First-principles data

adsorbed CH3N(CH2)CH2CH2N(CH3)CH3 on Al/Co-terminated CoAl(110) by rev-vdW-DF2 -> d(C–C) in the adsorbate 1.53 Å
bare copper(111), tricarbonyl(trimethylenemethane)ruthenium adsorbed on a full inhibitor layer of 1-hexyne (bound by BuCCH → C6H9* + ½ H2; 6.1 per nm²), less one molecule per cell,, cell footprint 1.48 nm² by transition-state theory on optB88-vdW//r2SCAN+rVV10 (remark: not checked against measurements; with estimated vibrations) -> common logarithm of k_des in s⁻¹ for the molecularly adsorbed species leaving intact at 150 °C 11.1, common logarithm of k_des in s⁻¹ for the molecularly adsorbed species leaving intact at 250 °C 12.4
encounter complex in the gas-phase silyl-transfer reaction between MoCl4 and SiH4 yielding Mo(SiH3)Cl3 and HCl, total spin 1 by PBE0-D3(BJ)//ωB97X-D3(BJ) (remark: not checked against measurements) -> relative enthalpy at 298 K (vs. separated reactants) -11.0 kJ mol⁻¹
nitrogen vacancy near the Si3N4/Si(001) interface, d = 0.2 Å from interface 2 into a-Si3N4, local coordination 3 × Si by TASK (remark: one site in one model; shallow levels aren't counted; a nearby site is lower; a lower state of another sort isn't counted) -> charge state of lowest formation energy with EF at the silicon valence band edge 1 e, stable charge state with the Fermi level at the conduction band minimum of Si -1 e